Calculated properties

## FeCoPdCu (space group Pmmm)
BLYP results
net spin moment: 1.22 μ_B/atom